First-principles data

BaSrPbRuO₆ (F-43m) was studied in HSE06 (remark: not the ground state), where its theoretical band-gap energy equals 0.00 eV.